- SiSn (space group Pmma), -2% uniaxial strain along [010]: LDA lattice parameter a 4.151 Å, b 4.136 Å, c lattice constant 6.031 Å, mass per unit volume 4.707 g/cm^3, average distance from each atom to its closest neighbor 2.488 Å, d_min(Si–first shell) 2.417 Å